With DFT (PBE), we obtain for Sn9Pb3O16 in C222 (remark: doubtful: it includes the strain energy of another functional's geometry) an energy of mixing from Pb3O4 and Sn3O4 in the P42/mbc structure of 134.9 meV/atom.